DFT results

We ran DFT (r2SCAN) on Ba6S5Te [C2/m, monoclinic] (shear strain of +6.75% between the [001] and [010] directions) and found that its lowest optical phonon frequency at Γ (imaginary shown as negative) is 57.92 cm^-1, its mean clamped-ion dielectric constant is 4.588 and its n_∞ (orientational average) is 2.142.
When PdNb2S4TeSe [Cm, monoclinic] is calculated with r²SCAN+D3(BJ), the E_form is -0.92 eV per atom.
When Ca3MgC6 [Pm, monoclinic] is calculated with DFT (r2SCAN), the average distance between Mg and its 5 nearest neighbours is 2.412 Å and the average distance between Ca and its 5 nearest neighbours is 2.552 Å.
We ran PET-OMAD-S (machine-learned potential) on Sc2GaN3 [Pmmn, orthorhombic] and found that its E_form is -1.44 eV per atom.
When Ca2SF2 [P-3m1, trigonal] (shear strain of +4.5% between the [0001] and [1-100] directions) is calculated with r²SCAN+D4, the static dielectric constant κ is 8.6.
When ordered Mg0.5Hg0.5S [P3m1, trigonal] (uniaxial [1-100] strain of +1.5%) is calculated with DFT (r2SCAN), the calculated direct band gap is 0.901 eV.
We ran DFT-PBEsol on TiPdPtAu [I-4m2, tetragonal] and found that its ρ_0λ averaged over transport directions is 15.29 10⁻¹⁶ Ω m², its product of resistivity and electron mean free path in the ab plane is 18.75 10⁻¹⁶ Ω m², its ρ_0 × λ (∥ c) is 11.16 10⁻¹⁶ Ω m², its ν_VRH is 0.322, its polycrystalline longitudinal sound velocity is 4.740 km s⁻¹ and its speed of sound (shear waves, polycrystal) is 2.429 km s⁻¹.
We ran PET-MAD-S 1.6 (machine-learned potential) on YAlIn2F8 [P-1] and found that its mean atomic volume is 15.6 A^3/atom.
We ran DFT-PBEsol on Li4H2O2BrCl [Pm, monoclinic] (remark: doubtful) and found that its hole conductivity effective mass (directional harmonic mean) is 0.648 m_0.
When Au3In [I4/mmm, tetragonal] is calculated with HSEsol+SOC, the electronic DOS in a window of about ±0.2 eV centered on the Fermi energy is 0.263 states/eV per atom.
When Ta7Mo [Cmmm, orthorhombic] is calculated with SevenNet-l3i5 (machine-learned potential), the E_form is -0.03 eV per atom.
We ran DFT (r2SCAN) on Lu2IrNi3 [R-3m, rhombohedral] and found that its electronic DOS in a window of about ±0.2 eV centered on the Fermi energy is 0.885 states/eV per atom.